Computed values

Compound & Space group & System & Functional & Result \\
\hline
monoclinic TaNS & C2/m & - & PBEsol & average electron effective mass 1.03 m_0 \\
hexagonal Ta$_5$NbN$_6$ & P$\bar{6}$ & uniaxially strained by +2.4% along [11$\bar{2}$0] & PBEsol & unit-cell parameter a 5.185 Å; lattice constant c 5.774 Å; ρ$_{calc}$ 13.16 g/cc; mean distance to the closest neighbouring atom 2.082 Å; minimum first-shell coordination distance d$_{min}$ of N 2.040 Å; longest N bond length in the first coordination shell 2.181 Å \\
monoclinic Hg$_3$ZnCdSeTe$_4$ & Cm & under biaxial strain of +1.6% in the (010) plane & PBE & energy relative to the unstrained structure 3.370 meV per atom; average of the two in-plane principal stresses (tension taken as positive) 1.027 GPa \\
trigonal CoIr$_3$Ni$_2$Si$_3$ & P3m1 & - & LDA & mean density of states in a window of roughly ±0.2 eV centred on E$_F$ 0.811 states/eV per atom; spin polarization P close to the Fermi level -8.99 %; largest atomic spin magnetic moment 0.678 μB \\